First-principles data

We ran HSE06 on the (Si_Hf + Zr_Hf) complex in HfO2 in Pca2_1 (charge +1, spin 1/2, about C1 symmetry, nucleus: O with 1 Si at 1.87 Å and 2 Hf at 2.10 to 2.23 Å, 2.22 Å from the atom with the most spin) (remark: the electron may be partly the host's own) and found that its isotropic hyperfine interaction with the oxygen-17 nucleus is -52.3 MHz, its ¹⁷O dipolar hyperfine coupling T (A∥ = a_iso + 2T) is -43.3 MHz, its ¹⁷O C_Q is -3.30 MHz, its quadrupolar asymmetry parameter η_Q is 0.58, its spin density integrated over the atom's Voronoi cell is 0.256 electrons and its s-orbital spin population in the atom's PAW sphere is 0.008 electrons.